Computed values

r2SCAN run on vacancy on the P site near the interface of HfO2 and In-terminated InP (001), 2.0 Å into the InP from interface 2, the lower cation-terminated (001) face of InP against HfO2, at a site bonded to 4 In, Fermi level at the VBM of InP, against black P (remark: one site in one model; the defect moves or rebonds away from this site; not converged with the cell's size; not checked against measurements) finished: formation energy (q = -3) = 6.39 eV
HISS run on In_Al near the a-Al2O3/a-In3GaZn2O8 interface, 2.3 Å into the amorphous Al2O3 from interface 1, at a site bonded to 4 O, Fermi level at the VBM of amorphous In3GaZn2O8, against tetragonal In and fcc Al (remark: one site in one model; a hybrid's energy for a metal is a doubtful reference; not checked against measurements) finished: formation energy (q = 0) = 4.61 eV
rev-vdW-DF2 run on Co(CO)2 adsorbed on Al/Co-terminated CoAl(110) precovered with 6.6 CO per nm², 0.91 nm² cell (remark: this method missed its lab check on clean surfaces; the program warned about an electronic state; the layer rearranges into a higher form than its reference, and a lower one may exist) finished: formation energy (reference phases: Co(s), CH4(g), H2O(g), H2(g)) = 3.37 eV
optB88-vdW//rev-vdW-DF2 run on Ni(CH2CHCH2)Cp adsorbed on Ni/Si-terminated NiSi(111) precovered with 5.2 Cl per nm², periodic surface cell of 1.16 square nanometres (remark: the same calculation in rev-vdW-DF2 missed its lab check on clean surfaces; the search may have missed a lower arrangement of the layer) finished: E_f relative to CpNi(allyl)(g) = -0.87 eV
r2SCAN run on O at an interstitial site in amorphous Ga-Zn oxide (Ga:Zn = 1:1 at. ratio), site hosting a peroxide anion at net defect charge 0, cation–O distances 1.93 Å (Ga) and 2.02 Å (Zn) for one atom, 1.96 and 1.96 Å (both Zn) for the other, electron chemical potential at the CBM, ½O2 reference state (remark: a learned potential made the glass; not checked against measurements, and a related check on crystals missed; one site in one model; may include the glass's own relaxation) finished: defect formation energy, q = 0 = 1.21 eV, defect formation energy, q = -2 = -1.19 eV
rev-vdW-DF2 run on hydrogen atom adsorbed on Al/Rh-terminated RhAl (110) with a prior H coverage of 7.9 per nm², periodic surface cell of 1.01 square nanometres (remark: this method missed its lab check on clean surfaces) finished: E_form (ref. H2(g)) = -0.04 eV, ΔΔE_ads vs. clean surface (positive = weaker binding) = 0.45 eV
HISS run on V_Si defect near SiO2-covered Si(001) (model 3), Si region, 0.5 Å from interface no. 1, 4 Si in the site's first coordination shell, ε_F at the Si valence band top, atoms exchanged with elemental Si (remark: one site in one model; includes a wider rearrangement of the stack; not checked against measurements) finished: formation energy (q = 0) = 0.81 eV
HISS run on interstitial Zn near the a-HfO2/a-In3GaZn2O8 interface, 2.7 Å into the amorphous In3GaZn2O8 from interface 2, bonded to 4 O at charge +2, Fermi level at the VBM of amorphous In3GaZn2O8, against hcp Zn (remark: one site in one model; includes a wider rearrangement of the stack; the defect moves or rebonds away from this site; a hybrid's energy for a metal is a doubtful reference; not checked against measurements) finished: formation energy (q = +2) = -6.23 eV